Compound & Method & Interface energy per unit area [J m-2] \\
\hline
YS/InGaP$_{2}$(001) interface & r2SCAN & 0.15 \\